Computed values

BeHgC2N4 [C222]
functional: LDA
remark: doubtful: it includes the strain energy of another functional's geometry
energy of formation: -0.17 eV/atom

PbSn4S5 [C2/m]
functional: GAM
remark: doubtful: it includes the strain energy of another functional's geometry
energy of formation: -0.29 eV/atom

ordered In₀.₂₅Al₀.₇₅As [P2/c, no. 13]
functional: HSE06
remark: doubtful: it includes the strain energy of another functional's geometry
energy of formation: -0.22 eV/atom

ordered In₁.₅Al₀.₅NAs [Cm, no. 8]
functional: PBEsol
energy of formation: -0.17 eV/atom

Fe8Co3Pt2Ni3 [Amm2]
functional: r²SCAN
remark: doubtful: it includes the strain energy of another functional's geometry
energy of formation: -0.10 eV/atom

Ni₄CrNa₅O₁₀ [R-3m, no. 166]
functional: PBE+U
energy of formation: -1.52 eV/atom

Ni₉Mn₂Hf [I4/mmm, no. 139], I4/mmm order with 67% unlike pairs
functional: PBEsol
energy of formation: -0.20 eV/atom

CrCa₂O₃I [P4/nmm, no. 129]
functional: r²SCAN+rVV10
energy of formation: -2.72 eV/atom